Computed values

When O vacancy in amorphous In–Ga–Zn–O with a cation ratio In:Ga:Zn of 2:3:1 (realization no. 2 of the 174-atom cell) is calculated with DFT (r2SCAN) (remark: a learned potential made the glass; not checked against measurements), the mean energy over all O sites relative to the most stable form found, charge +2, each only locally relaxed is 2.05 eV and the σ<sub>E</sub> over all O sites (q = +2, each only locally relaxed) is 0.79 eV. We ran DFT (r2SCAN) on interstitial H in amorphous In-Ga-Zn oxide (In:Ga:Zn = 2:1:3) (162-atom sample no. 4) (remark: a learned potential made the glass; not checked against measurements) and found that its arithmetic mean of the energies at all O sites, relative to the lowest-energy form found, at charge +1 is 0.90 eV and its σ<sub>E</sub> over all O sites, q = +1 is 0.39 eV. When amorphous indium zinc oxide (In:Zn = 1:1 in atomic ratio) with interstitial hydrogen (realization no. 4 of the 162-atom cell) is calculated with DFT (r2SCAN) (remark: a learned potential made the glass; not checked against measurements), the arithmetic mean of the energies at all O sites, relative to the lowest-energy form found, at charge +1 is 1.01 eV and the σ<sub>E</sub> over all O sites, q = +1 is 0.41 eV. We ran DFT (r2SCAN) on H interstitial in 1:3:6 (In:Ga:Zn) amorphous In-Ga-Zn oxide (realization no. 6 of the 154-atom cell) (remark: a learned potential made the glass; not checked against measurements) and found that its arithmetic mean of the energies at all O sites, relative to the lowest-energy form found, at charge +1 is 0.58 eV and its σ<sub>E</sub> over all O sites, q = +1 is 0.37 eV. We ran DFT (r2SCAN) on interstitial H in amorphous In-Ga oxide (In:Ga = 3:1) (180-atom sample no. 1) (remark: a learned potential made the glass; not checked against measurements) and found that its arithmetic mean of the energies at all O sites, relative to the lowest-energy form found, at charge +1 is 0.83 eV and its σ<sub>E</sub> over all O sites, q = +1 is 0.36 eV. When H interstitial in 2:1:1 (In:Ga:Zn) amorphous In-Ga-Zn oxide (realization no. 5 of the 171-atom cell) is calculated with DFT (r2SCAN) (remark: a learned potential made the glass; not checked against measurements), the arithmetic mean of the energies at all O sites, relative to the lowest-energy form found, at charge +1 is 1.05 eV and the σ<sub>E</sub> over all O sites, q = +1 is 0.41 eV. When interstitial H in amorphous Ga-Zn oxide (Ga:Zn = 5:1) (174-atom sample no. 5) is calculated with DFT (r2SCAN) (remark: a learned potential made the glass; not checked against measurements), the arithmetic mean of the energies at all O sites, relative to the lowest-energy form found, at charge +1 is 0.77 eV and the σ<sub>E</sub> over all O sites, q = +1 is 0.34 eV. When V_O in amorphous In-Zn-O (In:Zn = 1:2 at. ratio) (realization no. 5 of the 156-atom cell) is calculated with DFT (r2SCAN) (remark: a learned potential made the glass; not checked against measurements), the mean energy over all O sites relative to the most stable form found, charge +2, each only locally relaxed is 1.18 eV and the σ<sub>E</sub> over all O sites (q = +2, each only locally relaxed) is 0.62 eV. When O vacancy in amorphous In–Ga–Zn–O with a cation ratio In:Ga:Zn of 1:2:1 (realization no. 8 of the 171-atom cell) is calculated with DFT (r2SCAN) (remark: a learned potential made the glass; not checked against measurements), the mean energy over all O sites relative to the most stable form found, charge +2, each only locally relaxed is 1.55 eV and the σ<sub>E</sub> over all O sites (q = +2, each only locally relaxed) is 0.82 eV. We ran DFT (r2SCAN) on missing oxygen atom in the amorphous InGaZnO<sub>4</sub> network (realization no. 4 of the 168-atom cell) (remark: a learned potential made the glass; not checked against measurements) and found that its mean energy over all O sites relative to the most stable form found, charge +2, each only locally relaxed is 1.64 eV and its σ<sub>E</sub> over all O sites (q = +2, each only locally relaxed) is 0.73 eV. We ran DFT (r2SCAN) on O vacancy in amorphous In–Ga–Zn–O with a cation ratio In:Ga:Zn of 3:1:1 (realization no. 2 of the 168-atom cell) (remark: a learned potential made the glass; not checked against measurements) and found that its mean energy over all O sites relative to the most stable form found, charge +2, each only locally relaxed is 1.74 eV and its σ<sub>E</sub> over all O sites (q = +2, each only locally relaxed) is 0.84 eV. When H interstitial in 1:1:4 (In:Ga:Zn) amorphous In-Ga-Zn oxide (realization no. 6 of the 156-atom cell) is calculated with DFT (r2SCAN) (remark: a learned potential made the glass; not checked against measurements), the arithmetic mean of the energies at all O sites, relative to the lowest-energy form found, at charge +1 is 0.79 eV and the σ<sub>E</sub> over all O sites, q = +1 is 0.33 eV. We ran DFT (r2SCAN) on V_O in amorphous Ga-Zn-O (Ga:Zn = 1:1 at. ratio) (realization no. 2 of the 162-atom cell) (remark: a learned potential made the glass; not checked against measurements) and found that its mean energy over all O sites relative to the most stable form found, charge +2, each only locally relaxed is 2.07 eV and its σ<sub>E</sub> over all O sites (q = +2, each only locally relaxed) is 0.86 eV. We ran DFT (r2SCAN) on interstitial H in amorphous In-Zn oxide (In:Zn = 2:1) (168-atom sample no. 6) (remark: a learned potential made the glass; not checked against measurements) and found that its arithmetic mean of the energies at all O sites, relative to the lowest-energy form found, at charge +1 is 0.55 eV and its σ<sub>E</sub> over all O sites, q = +1 is 0.34 eV. We ran DFT (r2SCAN) on H interstitial in 2:2:1 (In:Ga:Zn) amorphous In-Ga-Zn oxide (realization no. 7 of the 168-atom cell) (remark: a learned potential made the glass; not checked against measurements) and found that its arithmetic mean of the energies at all O sites, relative to the lowest-energy form found, at charge +1 is 0.81 eV and its σ<sub>E</sub> over all O sites, q = +1 is 0.36 eV. We ran DFT (r2SCAN) on O vacancy in amorphous In–Ga–Zn–O with a cation ratio In:Ga:Zn of 2:1:2 (realization no. 1 of the 161-atom cell) (remark: a learned potential made the glass; not checked against measurements) and found that its mean energy over all O sites relative to the most stable form found, charge +2, each only locally relaxed is 1.52 eV and its σ<sub>E</sub> over all O sites (q = +2, each only locally relaxed) is 0.70 eV. We ran DFT (r2SCAN) on interstitial H in amorphous In-Ga-Zn oxide (In:Ga:Zn = 1:1:2) (162-atom sample no. 3) (remark: a learned potential made the glass; not checked against measurements) and found that its arithmetic mean of the energies at all O sites, relative to the lowest-energy form found, at charge +1 is 0.79 eV and its σ<sub>E</sub> over all O sites, q = +1 is 0.39 eV. We ran DFT (r2SCAN) on amorphous indium gallium oxide (In:Ga = 1:5 in atomic ratio) with interstitial hydrogen (realization no. 8 of the 180-atom cell) (remark: a learned potential made the glass; not checked against measurements) and found that its arithmetic mean of the energies at all O sites, relative to the lowest-energy form found, at charge +1 is 0.89 eV and its σ<sub>E</sub> over all O sites, q = +1 is 0.33 eV. We ran DFT (r2SCAN) on H interstitial in 5:1:3 (In:Ga:Zn) amorphous In-Ga-Zn oxide (realization no. 3 of the 168-atom cell) (remark: a learned potential made the glass; not checked against measurements) and found that its arithmetic mean of the energies at all O sites, relative to the lowest-energy form found, at charge +1 is 0.92 eV and its σ<sub>E</sub> over all O sites, q = +1 is 0.36 eV.